| crystal | space group | measured | theory | Debye temperature derived from elastic moduli [K] |
|---|---|---|---|---|
| BaAu2Ni intermetallic | No. 166 | - | DFT (PBEsol) | 185.8 |
| LaPd2In | R-3m | - | HSE06 hybrid DFT | 224.4 |
| Ti2VRh intermetallic | No. 123 | - | DFT (PBEsol) | 434.0 |
| CaZnPH | No. 166 | - | DFT (PBEsol) | 490.5 |
| silicon carbide | No. 58 | SiC (3C, F-43m): Debye temperature 1200 K (quoted as acoustic-phonon Debye temperature, approximate) | DFT (PBEsol) | 1064 |
| IrTaO4 | I41md | - | HSE06 hybrid DFT | 446.9 |
| Ca4AsSbO | No. 107 | - | DFT-LDA | 371.3 |
| Mg2ZnCdSn2O8 | No. 44 | - | DFT (PBEsol) | 455.6 |